{"formula": "MnCo₃PbGa₃", "sg": "R3, #146", "case": "biaxially strained by +2% in the (0001) plane", "xc": "PBEsol", "lattice constant a [Å]": 6.893, "lattice constant c [Å]": 8.185, "density [g/cm³]": 9.587, "mean distance to the nearest neighbour [Å]": 2.452, "shortest distance from Pb to its first shell of neighbours [Å]": 2.601, "longest distance from Pb to its first shell of neighbours [Å]": 3.189}
{"formula": "Sn₄ZnSe₅", "sg": "I4/mmm, #139", "case": "at a pressure of 1 GPa", "xc": "r2SCAN", "lattice constant a [Å]": 4.206, "lattice constant c [Å]": 29.40, "density [g/cm³]": 5.969, "mean distance to the nearest neighbour [Å]": 2.674, "shortest distance from Se to its first shell of neighbours [Å]": 2.478, "longest distance from Se to its first shell of neighbours [Å]": 3.283}
{"formula": "CdHgAsCl", "sg": "P3m1, #156", "xc": "PBE+D3(BJ)", "lattice constant a [Å]": 4.471, "lattice constant c [Å]": 6.941, "density [g/cm³]": 5.852, "mean distance to the nearest neighbour [Å]": 2.635}
{"formula": "W₃MoO₁₂", "sg": "P4/mmm, #123", "case": "ε_[001] = -3%, uniaxial", "xc": "PBEsol", "lattice constant a [Å]": 7.624, "lattice constant c [Å]": 3.690, "density [g/cm³]": 6.499, "mean distance to the nearest neighbour [Å]": 1.874, "shortest distance from O to its first shell of neighbours [Å]": 1.845, "longest distance from O to its first shell of neighbours [Å]": 1.911}